Calculated properties

When BiB3O6 (C2) is measured, the refractive index is 1.784 (single crystal, at 1064 nm, middle principal value, 298 K). β-BiBO (P21/c) was studied in r²SCAN shifted to the HSE06 gap, where its 589 nm refractive index for polarization 48° off the c-axis equals 1.88, its refractive index along the b axis at 589 nm equals 1.92 and its index of refraction at 42° to the a-axis for a wavelength of 589 nm equals 1.92.
Within r²SCAN shifted to the HSE06 gap, CsY2Ag3S5 (Cmcm) is found to have a n (E ∥ a, λ = 589 nm) of 2.58, a refractive index along the b axis at 589 nm of 2.60 and a refractive index along the c axis at 589 nm of 2.68.
Within r²SCAN+rVV10 shifted to the HSE06 gap, C12H14CaN8 (P21/c) is found to have a refractive index n at 589 nm for polarisation normal to (100) of 1.68, a refractive index along the c axis at 589 nm of 1.74 and a refractive index along the b axis at 589 nm of 1.75.
V3Sb(PO4)6 (P1) was studied in r²SCAN shifted to the HSE06 gap, where its refractive index at 589 nm for light polarized at 41° to b equals 0.50, its 589 nm refractive index for polarization 40° off the c-axis equals 0.90 and its index of refraction at 10° to the a-axis for a wavelength of 589 nm equals 2.37.
In experiments on Bi2O3 (cubic), the refractive index is 2.42 (at 589 nm). Within r²SCAN shifted to the HSE06 gap + spin-orbit coupling, Bi2O3 (Fdd2) is found to have a n (E ∥ a, λ = 589 nm) of 2.73, a refractive index along the b axis at 589 nm of 2.85 and a refractive index along the c axis at 589 nm of 2.57.
Rb3CuS2 (rubidium copper sulfide) (R-3c) was studied in r²SCAN+rVV10 shifted to the HSE06 gap, where its index of refraction at 589 nm for light polarized perpendicular to the c-axis equals 1.85 and its refractive index along the c axis at 589 nm equals 2.02.
Within r²SCAN shifted to the HSE06 gap, Rb3EuV2O8 (P-3m1) is found to have an index of refraction at 589 nm for light polarized perpendicular to the c-axis of 1.79 and a refractive index along the c axis at 589 nm of 1.82.
CsCu2BrCl2 (P21/m) was studied in r²SCAN+rVV10 shifted to the HSE06 gap, where its RI at 589 nm (close to the ab-plane normal) equals 1.87, its index of refraction at 4° to the a-axis for a wavelength of 589 nm equals 1.91 and its refractive index along the b axis at 589 nm equals 1.92.
C32H26N2 (P-1) was studied in r²SCAN+rVV10 shifted to the HSE06 gap, where its index of refraction at 51° to the a-axis for a wavelength of 589 nm equals 1.75, its index of refraction at 55° to the a-axis for a wavelength of 589 nm equals 1.95 and its 589 nm refractive index for polarization 35° off the c-axis equals 2.20.
Within r²SCAN+rVV10 shifted to the HSE06 gap, La2AgGaSe5 (lanthanum silver gallium selenide) (Cmc21) is found to have a n (E ∥ a, λ = 589 nm) of 3.24, a refractive index along the b axis at 589 nm of 3.29 and a refractive index along the c axis at 589 nm of 3.30.
Within r²SCAN+U+rVV10 shifted to the HSE06 gap, Rb3Fe2Cl9 (P-3m1) is found to have an index of refraction at 589 nm for light polarized perpendicular to the c-axis of 2.03 and a refractive index along the c axis at 589 nm of 2.00.
Within r²SCAN shifted to the HSE06 gap, BaAg(CO3)2 (C2/c) is found to have a refractive index n at 589 nm for polarisation normal to (100) of 1.10, a refractive index along the c axis at 589 nm of 1.70 and a refractive index along the b axis at 589 nm of 2.94.
Ti7Sn3O20 (Cmmm) was studied in r²SCAN shifted to the HSE06 gap, where its n (E ∥ a, λ = 589 nm) equals 2.30, its refractive index along the b axis at 589 nm equals 2.33 and its refractive index along the c axis at 589 nm equals 2.46.
Rb2As2P (Fmmm) was studied in r²SCAN+rVV10 shifted to the HSE06 gap, where its n (E ∥ a, λ = 589 nm) equals 2.59, its refractive index along the b axis at 589 nm equals 2.02 and its refractive index along the c axis at 589 nm equals 2.61.
LiAcO(TeO3) (P21/m) was studied in r²SCAN shifted to the HSE06 gap, where its index of refraction at 12° to the a-axis for a wavelength of 589 nm equals 1.94, its refractive index along the b axis at 589 nm equals 2.05 and its 589 nm refractive index for polarization 34° off the c-axis equals 2.12.
C22H10Cl4N2 (P-1) was studied in r²SCAN+rVV10 shifted to the HSE06 gap, where its 589 nm refractive index for polarization 42° off the c-axis equals 2.14, its refractive index at 589 nm for light polarized at 18° to b equals 2.27 and its index of refraction at 30° to the a-axis for a wavelength of 589 nm equals 2.84.
Within r²SCAN shifted to the HSE06 gap, Na2HfSnS4 (sodium hafnium tin sulfide) (P2/m) is found to have a refractive index n at 589 nm for polarisation normal to (100) of 2.55, a refractive index along the b axis at 589 nm of 3.36 and a refractive index along the c axis at 589 nm of 4.41.
RuBiSb (P21/c) was studied in r²SCAN shifted to the HSE06 gap, where its n (E ∥ a, λ = 589 nm) equals 4.73, its refractive index along the b axis at 589 nm equals 5.20 and its refractive index n for 589 nm light polarised normal to (001) equals 5.58.
Within r²SCAN+rVV10 shifted to the HSE06 gap, LiTlNbCl6 (lithium thallium niobium chloride) (P-31c) is found to have an index of refraction at 589 nm for light polarized perpendicular to the c-axis of 1.82 and a refractive index along the c axis at 589 nm of 1.97.
Within r²SCAN shifted to the HSE06 gap, AgScSnSe3 (silver scandium tin selenide) (Cmcm) is found to have a n (E ∥ a, λ = 589 nm) of 4.34, a refractive index along the b axis at 589 nm of 5.08 and a refractive index along the c axis at 589 nm of 4.35.
C21H44LiN3Si2 (P1) was studied in r²SCAN+rVV10 shifted to the HSE06 gap, where its index of refraction at 53° to the a-axis for a wavelength of 589 nm equals 1.61, its 589 nm refractive index for polarization 11° off the c-axis equals 1.61 and its refractive index at 589 nm for light polarized at 35° to b equals 1.62.
Within r²SCAN+rVV10 shifted to the HSE06 gap, SrAu2GeSe4 (I222) is found to have a n (E ∥ a, λ = 589 nm) of 3.28, a refractive index along the b axis at 589 nm of 2.87 and a refractive index along the c axis at 589 nm of 3.30.
Within r²SCAN shifted to the HSE06 gap, CuAuS4 (copper gold sulfide) (P2/c) is found to have a refractive index at 589 nm nearly normal to the bc plane of 2.93, a refractive index along the b axis at 589 nm of 2.79 and a 589 nm refractive index for polarization 10° off the c-axis of 3.73.
ordered Sr0.5Ca0.5MnO3 (Pmc21) was studied in r²SCAN+U shifted to the HSE06 gap, where its n (E ∥ a, λ = 589 nm) equals 3.00, its refractive index along the b axis at 589 nm equals 3.01 and its refractive index along the c axis at 589 nm equals 2.98.